Computed values

| Compound | Case | Theory | Remark | Result |
|---|---|---|---|---|
| amorphous In-Ga-Zn-O (In:Ga:Zn = 4:1:1) | In atom (bonded to 6 O at 2.06 to 2.39 Å), pristine, quenched model 7 | r²SCAN with semicore states | such values missed their lab check, which had only other elements; a learned potential made the glass; the sign means little, as η is near 1 | C_Q(¹¹⁵In) 153 MHz |
| non-crystalline In-Ga oxide of metal composition In:Ga = 2:1 | In atom (bonded to 6 O at 2.09 to 2.34 Å), pristine, quenched model 5 | LAK on r²SCAN geometries | such values missed their lab check, which had only other elements; a learned potential made the glass; the sign means little, as η is near 1 | C_Q(¹¹⁵In) 173 MHz |
| non-crystalline In-Zn oxide of metal composition In:Zn = 5:1 | In atom (neighbours O at 2.07, 2.10, 2.12, 2.14 and 2.19 Å; nearest metal In at 3.14 Å; 2.56 Å from the defect) at interstitial H (charge +1; as a hydroxyl; nearest metals Zn at 2.5 Å, In at 2.6 Å, In at 2.6 Å, In at 3.0 Å and Zn at 3.2 Å) | HSE06 on r²SCAN geometries | such values missed their lab check, which had only other elements; a learned potential made the glass | C_Q(¹¹⁵In) -231 MHz; EFG asymmetry parameter η 0.31 |
| amorphous In-Ga-Zn oxide (In:Ga:Zn = 3:1:1) | In atom (bonded to 5 O; 3.61 Å from the defect) at an O vacancy with one H 3.9 Å away (charge +1; as H on metal; the missing O was bonded to 1 In and 3 Zn; the metals nearest to the vacant site are Zn at 2.0 Å, Zn at 2.1 Å, Zn at 2.4 Å, In at 2.5 Å and In at 3.0 Å) | LAK on r²SCAN geometries | such values missed their lab check, which had only other elements; a learned potential made the glass | C_Q(¹¹⁵In) 233 MHz |
| amorphous In-Zn oxide (In:Zn = 1:3) | In atom (bonded to 6 O; 2.73 Å from the defect) at an O vacancy holding two H (charge +2; as one H on metal and a hydroxyl; the missing O was bonded to 1 In and 3 Zn; nearest metals In at 1.9 Å, Zn at 2.2 Å, Zn at 2.2 Å, Zn at 2.3 Å and In at 3.3 Å) | r2SCAN | such values missed their lab check, which had only other elements; a learned potential made the glass | C_Q(¹¹⁵In) -182 MHz; EFG asymmetry parameter η 0.39 |
| amorphous In-Ga-Zn-O (In:Ga:Zn = 3:2:1) | In atom (bonded to 6 O; 3.31 Å from the defect) at interstitial H (charge -1; as H on metal; nearest metals In at 1.8 Å, In at 1.9 Å, Zn at 3.0 Å, In at 3.2 Å and Ga at 3.2 Å) | HSE06 on r²SCAN geometries | such values missed their lab check, which had only other elements; a learned potential made the glass; usually not the lowest form at this charge; includes a lasting rearrangement of the glass; the sign means little, as η is near 1 | C_Q(¹¹⁵In) -316 MHz |
| non-crystalline In-Ga oxide of metal composition In:Ga = 1:1 | In atom (bonded to 6 O; 2.65 Å from the defect) at interstitial H (charge +1; as a hydroxyl; nearest metals Ga at 2.5 Å, In at 2.7 Å, In at 2.7 Å, Ga at 2.8 Å and In at 3.1 Å) | HSE06 on r²SCAN geometries | such values missed their lab check, which had only other elements; a learned potential made the glass | C_Q(¹¹⁵In) 210 MHz |
| non-crystalline In-Zn oxide of metal composition In:Zn = 1:2 | In atom (bonded to 6 O; 3.29 Å from the defect) at an O vacancy holding one H (charge +1; as H on metal; the missing O was bonded to 2 In and 2 Zn; nearest metals Zn at 1.9 Å, In at 2.0 Å, Zn at 2.3 Å, In at 2.4 Å and Zn at 3.3 Å) | HSE06 on r²SCAN geometries | such values missed their lab check, which had only other elements; a learned potential made the glass | C_Q(¹¹⁵In) 147 MHz |
| amorphous In-Ga-Zn-O (In:Ga:Zn = 1:2:1) | In atom (bonded to 6 O at 2.08 to 2.34 Å), pristine, quenched model 6 | r²SCAN with semicore states | such values missed their lab check, which had only other elements; a learned potential made the glass | C_Q(¹¹⁵In) 223 MHz |
| a-InGaZnO₄ obtained at a quenching rate of 3 K ps⁻¹ | In atom (bonded to 6 O at 2.12 to 2.30 Å), pristine, quenched model 6 | r²SCAN with semicore states | such values missed their lab check, which had only other elements; a learned potential made the glass | C_Q(¹¹⁵In) -132 MHz |
| a-In₂O₃ | In atom (bonded to 6 O at 2.10 to 2.28 Å) (the higher in coupling of 2 such), pristine, quenched model 7 | r²SCAN with semicore states | such values missed their lab check, which had only other elements; a learned potential made the glass | C_Q(¹¹⁵In) -137 MHz |
| amorphous In-Ga-Zn oxide (In:Ga:Zn = 10:1:1) | In atom (bonded to 6 O at 2.12 to 2.22 Å), defect-free, quenched sample 7 | r²SCAN with semicore states | such values missed their lab check, which had only other elements; a learned potential made the glass | C_Q(¹¹⁵In) 80 MHz |
| amorphous In-Ga-Zn-O (In:Ga:Zn = 5:1:6) | In atom (bonded to 5 O at 2.05 to 2.17 Å), pristine, quenched model 5 | LAK on r²SCAN geometries | such values missed their lab check, which had only other elements; a learned potential made the glass | C_Q(¹¹⁵In) 204 MHz |
| amorphous In-Zn oxide (In:Zn = 1:1) | In atom (bonded to 6 O at 2.08 to 2.45 Å), defect-free, quenched sample 5 | LAK on r²SCAN geometries | such values missed their lab check, which had only other elements; a learned potential made the glass | C_Q(¹¹⁵In) 154 MHz |
| amorphous In-Ga-Zn-O (In:Ga:Zn = 1:3:2) | In atom (bonded to 5 O at 2.04 to 2.17 Å), pristine, quenched model 6 | r²SCAN with semicore states | such values missed their lab check, which had only other elements; a learned potential made the glass | C_Q(¹¹⁵In) 313 MHz |
| non-crystalline In-Zn oxide of metal composition In:Zn = 2:1 | In atom (with a share of the trapped electrons; neighbours O at 2.16, 2.16, 2.29 and 2.34 Å; nearest metal In at 3.08 Å; 2.77 Å from the defect) at interstitial H (charge -1; as a hydroxyl; nearest metals Zn at 2.3 Å, In at 2.5 Å, In at 2.7 Å, In at 2.8 Å and In at 2.9 Å) | HSE06 on r²SCAN geometries | such values missed their lab check, which had only other elements; a learned potential made the glass; it may ionize in a larger cell; metals trap two of the electrons, and in HSE06 such forms are almost never as stable as charge +1; the sign means little, as η is near 1 | C_Q(¹¹⁵In) 229 MHz; EFG asymmetry parameter η 0.84 |
| amorphous In-Ga oxide (In:Ga = 1:2) | In atom (bonded to 5 O and 1 H; to 6 O without the defect; 1.92 Å from the defect) at an O vacancy holding two H (charge 0; as two H on metals; the missing O was bonded to 1 In and 2 Ga; nearest metals Ga at 2.0 Å, Ga at 2.2 Å, In at 2.3 Å, Ga at 2.8 Å and Ga at 3.5 Å) | HSE06 on r²SCAN geometries | such values missed their lab check, which had only other elements; a learned potential made the glass; the sign means little, as η is near 1 | C_Q(¹¹⁵In) -189 MHz |
| amorphous In-Ga-Zn oxide (In:Ga:Zn = 3:1:2) | In atom (bonded to 5 O and 1 H; to 5 O without the defect; 1.91 Å from the defect) at interstitial H (charge -1; as H on metal; nearest metals Zn at 1.7 Å, In at 1.9 Å, In at 2.2 Å, In at 2.8 Å and In at 3.2 Å) | HSE06 on r²SCAN geometries | such values missed their lab check, which had only other elements; a learned potential made the glass; usually not the lowest form at this charge | C_Q(¹¹⁵In) -313 MHz |
| amorphous In-Ga-Zn-O (In:Ga:Zn = 1:4:1) | In atom (neighbours O at 2.07, 2.17, 2.27, 2.32 and 2.46 Å; H at 1.75 Å; nearest metal Ga at 2.98 Å; 1.75 Å from the defect) at interstitial H (charge -1; as H on metal; nearest metals In at 1.7 Å, Ga at 2.6 Å, In at 2.7 Å, Ga at 2.8 Å and Zn at 2.8 Å) | HSE06 on r²SCAN geometries | such values missed their lab check, which had only other elements; a learned potential made the glass; usually not the lowest form at this charge | C_Q(¹¹⁵In) -295 MHz; EFG asymmetry parameter η 0.86 |
| non-crystalline In-Ga oxide of metal composition In:Ga = 3:1 | In atom (bonded to 5 O; 2.55 Å from the defect) at interstitial H (charge -1; as a hydroxyl; nearest metals Ga at 2.4 Å, In at 2.4 Å, In at 2.5 Å, In at 2.7 Å and In at 3.5 Å) | LAK on r²SCAN geometries | such values missed their lab check, which had only other elements; a learned potential made the glass; metals trap two of the electrons, and in HSE06 such forms are almost never as stable as charge +1; includes a lasting rearrangement of the glass | C_Q(¹¹⁵In) -131 MHz |
| amorphous In-Ga-Zn-O (In:Ga:Zn = 2:3:1) | In atom (bonded to 6 O at 2.04 to 2.44 Å), pristine, quenched model 8 | LAK on r²SCAN geometries | such values missed their lab check, which had only other elements; a learned potential made the glass | C_Q(¹¹⁵In) -129 MHz |
| amorphous In-Ga-Zn-O (In:Ga:Zn = 2:1:2) | In atom (with a share of the trapped electrons; neighbours O at 2.02, 2.06 and 2.16 Å; nearest metal Zn at 2.70 Å; 1.62 Å from the defect) at an O vacancy (charge 0; the missing O was bonded to 1 In, 1 Ga and 1 Zn; nearest metals Ga at 1.6 Å, In at 1.6 Å, Zn at 2.0 Å, In at 3.3 Å and Zn at 3.4 Å) | LAK on r²SCAN geometries | such values missed their lab check, which had only other elements; a learned potential made the glass; the sign means little, as η is near 1 | C_Q(¹¹⁵In) 265 MHz; EFG asymmetry parameter η 0.97 |
| amorphous In-Ga-Zn-O (In:Ga:Zn = 5:1:3) | In atom (bonded to 6 O; 3.95 Å from the defect) at an O vacancy with one H 2.5 Å away (charge -1; as H on metal; the missing O was bonded to 2 In, 1 Ga and 1 Zn; the metals nearest to the vacant site are In at 1.8 Å, In at 1.9 Å, In at 2.7 Å, In at 3.3 Å and Ga at 3.6 Å) | r2SCAN | such values missed their lab check, which had only other elements; a learned potential made the glass; it may ionize in a larger cell; metals trap two of the electrons, and in HSE06 such forms are almost never as stable as charge +1 | C_Q(¹¹⁵In) -232 MHz; EFG asymmetry parameter η 0.38 |
| amorphous In-Ga-Zn-O (In:Ga:Zn = 4:2:3) | In atom (neighbours O at 2.09, 2.11, 2.13 and 2.14 Å; nearest metal Zn at 3.11 Å; 2.34 Å from the defect) at an O vacancy (charge +2; the missing O was bonded to 1 In, 1 Ga and 1 Zn; nearest metals In at 2.3 Å, Zn at 2.7 Å, Zn at 2.7 Å, Ga at 3.2 Å and Ga at 3.4 Å) | HSE06 on r²SCAN geometries | such values missed their lab check, which had only other elements; a learned potential made the glass; includes a lasting rearrangement of the glass; the sign means little, as η is near 1 | C_Q(¹¹⁵In) 222 MHz; EFG asymmetry parameter η 0.90 |
| amorphous In-Ga-Zn oxide (In:Ga:Zn = 2:1:1) | In atom (bonded to 6 O; 3.80 Å from the defect) at an O vacancy with one H 2.3 Å away (charge -1; as H on metal; the missing O was bonded to 1 In and 2 Ga; the metals nearest to the vacant site are Ga at 1.7 Å, In at 1.7 Å, Ga at 2.2 Å, Zn at 3.2 Å and In at 3.2 Å) | r2SCAN | such values missed their lab check, which had only other elements; a learned potential made the glass; it may ionize in a larger cell; metals trap two of the electrons, and in HSE06 such forms are almost never as stable as charge +1 | C_Q(¹¹⁵In) -104 MHz; EFG asymmetry parameter η 0.36 |